Computed values

crystal & space group & case & method & relative energy vs. the P-6m2 ordering with 33% heteroatomic pairs [meV/atom] \\
\hline
trigonal ordered AlSe$_{0.5}$S$_{0.5}$ & P-3m1 & 0% unlike-species pairs, P3m1 ordering & PET-MAD-S 1.6+D3(BJ) (machine-learned potential) & 0.120 \\